Within r2SCAN, AlGaSc3N5 in R3m (uniaxially strained by +3% along [0001]) is found to have a static relative permittivity of 11.7. Zn4PtIr2 in Cmmm was studied in PBEsol, where its heat of formation equals -0.24 eV atom⁻¹. Within optB88-vdW, In4NPAs2 in R3m (uniaxially strained by +2% along [1-100]) is found to have a theoretical energy gap of 0.00 eV. Within TASK, Na4Fr4Te3Se in I4mm is found to have an orientationally averaged effective hole mass (harmonic average) of 1.172 m0. Within AM05, Zn2CuTa3 in P4/mmm is found to have a DOS within ~0.2 eV of EF of 0.549 states/eV per atom. Within HSE06, AlKCs2H6 in Fm-3m is found to have a theoretical minimum direct energy gap of 4.353 eV. In3N2As in P3m1 was studied in WC, where its theoretical energy gap equals 0.00 eV. ordered NbAs0.125P0.875 in Cmm2 (at a pressure of 12 GPa) was studied in LDA, where its theoretical energy gap equals 0.00 eV. Within PBEsol, HgRb2GeSe4 in I-42m (-1% (100) biaxial strain) is found to have a static relative permittivity of 10.3. SrKSb in P63/mmc was studied in rev-vdW-DF2, where its theoretical minimum direct energy gap equals 0.441 eV. Nb3Ta2TiN6 in P3m1 was studied in PBEsol, where its K0 equals 333 GPa. Within PBEsol, Lu2S2Se in Immm is found to have a heat of formation of -1.98 eV atom⁻¹. Within PBEsol, Hg2MgTe3 in I-4m2 is found to have a K0 of 40 GPa. Within LDA, scandium monogermanide (ScGe) in Cmcm is found to have a DOS within ~0.2 eV of EF of 0.497 states/eV per atom and a mean magnitude of the group velocity on the Fermi surface of 4.490 10⁵ m/s. Within rSCAN, K2Fr2OBrCl in I4mm (remark: doubtful) is found to have an orientationally averaged effective hole mass (harmonic average) of 1.866 m0. Within r2SCAN, Mg2Sn4Bi3As in Cm is found to have a heat of formation of 0.02 eV atom⁻¹.